First-principles data

| Compound | Case | Functional | Remark | Result |
|---|---|---|---|---|
| AlSb (F-43m) with Cd on 6.25% of the Al sites (1.1×10²¹ cm⁻³) | periodic array of neutral dopants, at the undoped r2SCAN+rVV10 lattice, no spin-orbit coupling | HSE06 on r²SCAN geometries | not checked against measurements | energy shift upon doping of the lowest component of the split valence band maximum -0.704 eV; VBM spectral weight (lowest split component) 7 %; energy shift upon doping of the second-lowest component of the split valence band maximum 0.168 eV; SW of the 2nd-lowest VBM sublevel 91 % |
| Zn-doped AlP (F-43m, 6.25% of Al sites substituted, 1.5×10²¹ cm⁻³) | neutral dopants in a periodic supercell, undoped r2SCAN lattice parameters, without SOC | HSE06 on r²SCAN geometries | not checked against measurements | energy shift upon doping of the lowest component of the split valence band maximum -0.595 eV; VBM spectral weight (lowest split component) 7 %; energy shift upon doping of the second-lowest component of the split valence band maximum 0.194 eV; SW of the 2nd-lowest VBM sublevel 91 % |
| 4H-SiC (P63mc) doped with beryllium to 3.0×10²¹ cm⁻³ (6.25% of the carbon sites) | ordered neutral k-site dopants, 4 Si neighbors, undoped-host lattice (r2SCAN), site sym. 3m, w/o SOC | TASK on r²SCAN geometries | not checked against measurements; another form is close in energy, and other methods may prefer it; the valence band edge is ill-defined | shift of the lowest majority-spin VBM-derived level upon doping -0.160 eV; majority-spin spectral weight of the lowest VBM sublevel 66 %; majority-spin VB edge shift (doped − undoped), second-lowest split level 2.258 eV; majority-spin spectral weight of the second-lowest level of the split valence band edge 22 % |
| 4H-SiC (P63mc) doped with thallium to 3.0×10²¹ cm⁻³ (6.25% of the carbon sites) | periodic neutral impurity centers of 3m symmetry, hexagonal site with a first shell of 4 Si, pristine r2SCAN lattice vectors, non-SOC calculation | r2SCAN meta-GGA | not checked against measurements; the structure may be peculiar to so small a cell; another form is close in energy, and other methods may prefer it | energy shift upon doping of the lowest component of the split valence band maximum -0.309 eV; VBM spectral weight (lowest split component) 71 %; energy shift upon doping of the second-lowest component of the split valence band maximum 3.768 eV; SW of the 2nd-lowest VBM sublevel 11 % |
| vanadium-doped silicon (Fd-3m) with a substitutional dopant concentration of 3.9×10²⁰ cm⁻³ (0.781 at.%) | neutral dopants in a periodic supercell, undoped r2SCAN lattice parameters, without SOC | LAK on r²SCAN geometries | not checked against measurements; its carriers are neither clearly free nor bound; the valence band edge is ill-defined | doping-induced valence-band-edge shift ΔE$_{v}$ for the lowest split component (minority spin) -0.309 eV; share of the valence-band-edge spectral weight in its lowest-energy split component (minority spin) 15 %; shift of the second-lowest minority-spin VBM-derived level upon doping 0.058 eV; spectral weight of the second-lowest-energy component of the split valence band maximum in the minority-spin channel 82 % |
| GaAs:Ca (F-43m, N_Ca = 3.4×10²⁰ cm⁻³, 1.56% of Ga sites) | neutral dopants in a periodic supercell, undoped r2SCAN lattice parameters, without SOC | TASK on r²SCAN geometries | not checked against measurements | energy shift upon doping of the lowest component of the split valence band maximum -0.353 eV; VBM spectral weight (lowest split component) 8 %; energy shift upon doping of the second-lowest component of the split valence band maximum 0.046 eV; SW of the 2nd-lowest VBM sublevel 90 % |
| AlAs (F-43m) with Cd on 3.12% of the Al sites (6.8×10²⁰ cm⁻³) | periodic array of neutral dopants, at the undoped r2SCAN lattice, no spin-orbit coupling | r2SCAN meta-GGA | not checked against measurements | energy shift upon doping of the lowest component of the split valence band maximum -0.409 eV; VBM spectral weight (lowest split component) 16 %; energy shift upon doping of the second-lowest component of the split valence band maximum 0.142 eV; SW of the 2nd-lowest VBM sublevel 82 % |
| Si$_{3}$Ge (space group P-4m2) in which N replaces 0.694% of the Si atoms (2.5×10²⁰ cm⁻³) | ordered alloy, supercell with periodic neutral dopants, site neighbouring 4 Si, lattice constants from r2SCAN for the undoped host, m site, no spin-orbit | LAK on r²SCAN geometries | not checked against measurements | shift of the lowest majority-spin VBM-derived level upon doping -0.025 eV; majority-spin spectral weight of the lowest VBM sublevel 60 %; majority-spin VB edge shift (doped − undoped), second-lowest split level 0.048 eV; majority-spin spectral weight of the second-lowest level of the split valence band edge 34 % |
| 3C-SiC (F-43m) with Ti on 3.12% of the C sites (1.5×10²¹ cm⁻³) | periodic array of neutral dopants, at the undoped r2SCAN lattice, site symmetry 3m, no spin-orbit coupling | LAK on r²SCAN geometries | not checked against measurements | energy shift upon doping of the lowest component of the split valence band maximum -0.232 eV; VBM spectral weight (lowest split component) 76 %; energy shift upon doping of the second-lowest component of the split valence band maximum 1.079 eV; SW of the 2nd-lowest VBM sublevel 12 % |
| 2H-MoSe$_{2}$ (P63/mmc) with a substitutional Zr_Mo density of 6.7×10²⁰ cm⁻³ (4.17% of the Mo sublattice) | layered bulk, neutral dopants in a periodic supercell, undoped r2SCAN+rVV10 lattice parameters, without SOC | r²SCAN on r²SCAN+rVV10 geometries | not checked against measurements | energy shift upon doping of the lowest component of the split valence band maximum -0.545 eV; VBM spectral weight (lowest split component) 11 %; energy shift upon doping of the second-lowest component of the split valence band maximum 0.109 eV; SW of the 2nd-lowest VBM sublevel 87 % |
| beryllium-doped silicon (Fd-3m) with a substitutional dopant concentration of 7.7×10²⁰ cm⁻³ (1.56 at.%) | neutral dopants in a periodic supercell, undoped r2SCAN lattice parameters, without SOC | r2SCAN meta-GGA | not checked against measurements | energy shift upon doping of the lowest component of the split valence band maximum -0.673 eV; VBM spectral weight (lowest split component) 8 %; energy shift upon doping of the second-lowest component of the split valence band maximum 0.212 eV; SW of the 2nd-lowest VBM sublevel 91 % |
| InGaZnO4 (R3m) with P on 11.1% of the In sites (1.4×10²¹ cm⁻³) | crystal with Ga and Zn in separate layers, periodic array of neutral dopants, at the undoped r2SCAN lattice, site symmetry m, no spin-orbit coupling | TASK on r²SCAN geometries | not checked against measurements; another form is close in energy, and other methods may prefer it | energy shift upon doping of the lowest component of the split valence band maximum -0.030 eV; VBM spectral weight (lowest split component) 14 %; energy shift upon doping of the second-lowest component of the split valence band maximum 0.029 eV; SW of the 2nd-lowest VBM sublevel 45 %; doping-induced shift of the third-lowest split valence band edge level 0.082 eV; spectral weight of the third-lowest level of the split top of the valence band 28 % |